DFT results

GGA-PBEsol predicts that polar orthorhombic (Pca21) HfO₂ with Gd on 12.5% of the cation sites and Ta on 12.5% of the cation sites (unstressed, a single quasi-random Hf₂₄Gd₄Ta₄O₆₄ supercell, uniform P reversal in which polar and spacer layers trade places) (remark: not checked against measurements; another path to the same state is lower) has a ferroelectric switching barrier of 66.6 meV per formula unit.
HSE gives C_B in hexagonal boron nitride (at the measured lattice, charge 0, spin 1/2, about C3v symmetry, nucleus: B with 3 N at 1.44 to 1.45 Å, 2.49 Å from the atom with the most spin, mean of 6 alike) a C_Q(¹¹B) of 3.46 MHz, a quadrupole asymmetry parameter of 0.10, a net unpaired spin inside the atomic Voronoi polyhedron of 0.032 electrons, a site-projected net spin of s character (PAW sphere) of 0.001 electrons and an atomic p spin population ρ_p (PAW sphere) of 0.016 electrons.
LAK on r2SCAN geometries predicts that a Ga atom (neighbours O at 1.83, 1.84 and 1.87 Å; H at 1.65 Å; nearest metal Zn at 3.10 Å; 1.65 Å from the defect) at an O vacancy holding one H (charge +1; as H on metal; the missing O was bonded to 1 Ga and 2 Zn; nearest metals Ga at 1.9 Å, Zn at 2.1 Å, Zn at 2.2 Å, Zn at 3.0 Å and Ga at 3.0 Å) in low-density non-crystalline InGaZnO₄ (mass density 5.24 g/cm³) (remark: such values missed their lab check; a learned potential made the glass; includes a lasting rearrangement of the glass) has a ⁷¹Ga quadrupole coupling C_Q (eQV_zz/h) of -14.4 MHz and a η (EFG) of 0.45.
optB88-vdW//r2SCAN+rVV10 predicts that the reaction Si-H* + MoOF4 → Si-F* + MoHOF3 on Si(100)-(2×1) with H-Si-Si-H surface dimers (one H per dimer atom) (1.18 nm² surface unit cell) (remark: r2SCAN+rVV10 missed its lab check on barriers; an electron probably moves on adsorption) has a ΔE‡ (from the adsorbed state) of 0.82 eV.
r2SCAN with spin–orbit coupling gives RhYB₄ in Pbam (DFT-r2SCAN optimised structure, c_0 < a_0 < b_0) a G/A (ballistic) across (111) of 0.260 ×10¹⁵ S/m².
optB88-vdW//rev-vdW-DF2 predicts that the reaction TaBr4* → TaBr3* + Br* on Si-terminated TaSi2(10-12) (remark: the same calculation in rev-vdW-DF2 missed its lab check) has a reaction barrier measured from the adsorbed reactant of 0.02 eV.
binary-encounter-Bethe (BEB) theory on Hartree-Fock orbitals with an ωB97M-V threshold gives gaseous PH2(tBu) (name: (tert-butyl)phosphine) (remark: not checked against measurements) a peak electron-impact TICS of 14.8 Å² and a position of the maximum in the electron ionisation cross-section of 70 eV.
PBE0-D3(BJ) gives the gas-phase reaction BF3(C2H4) → BF3 + C2H4 (remark: a ligand is only loosely held) a length of the B-C bond to the dissociating ligand before dissociation of 3.020 Å, a total bond order to the leaving ligand (Wiberg-Mayer analysis) of 0.05, a q_Bader(leaving ligand) in the reactant of 0.03 e and a bond snapping energy (electronic, unrelaxed fragments) of 17 kJ/mol.
HSE06 (partly with r2SCAN force constants) + T-matrix and Boltzmann transport gives B_Si in β-trisilicon tetranitride (charge state -1, free-carrier scattering neglected, defect concentration 1 × 10²⁰ cm⁻³, directionally averaged) (remark: the same calculation in r2SCAN missed its lab check on dopants that give free carriers; the defect's scattering is probably a little low; this method makes the pure crystal's conductivity far too high; a defect's relative effect may be much too large) a reduction in lattice thermal conductivity at room temperature of 17 %.
transition-state theory on r2SCAN+rVV10 gives the reaction O-H* + MoO2Cl2 → O-MoO2Cl* + HCl at a full inhibitor layer of aniline (bound by aniline + OH* → C6H6N* + H2O; 3.4 per nm²), less one molecule per cell, on amorphous SiO2 with 4.1 OH per nm² (1.45 nm² cell, gas at 10 Pa) (remark: not checked against measurements; one patch of a glass that a learned potential made; the slab has a lower form; with estimated vibrations) a base-10 logarithm of the per-site net rate in s⁻¹ at 250 °C, assuming no competing reactions of -3.4, a base-10 logarithm of the per-site net rate in s⁻¹ at 400 °C, assuming no competing reactions of -2.7 and a base-10 logarithm of the per-site net rate in s⁻¹ at 550 °C, assuming no competing reactions of -2.2.
G0W0@r2SCAN + r2SCAN relaxation energies gives Arᵢ in tetragonal zirconium(IV) oxide (remark: a lower state may be missing; the carriers may be the host's own; the host's gap may be too narrow; the carriers probably lie mostly on the host's atoms; not converged with the cell's size; not checked against measurements) an acceptor ionization energy (1−/0) of 5.48 eV.
ωB97M-V//ωB97X-D3(BJ) predicts that the gas-phase dissociative electron attachment e⁻ + Pd(allyl)H → Pd(allyl)⁻ (rearranged) + H (remark: not checked against measurements) has a 0 K thermochemical limit for the reaction of 1.88 eV.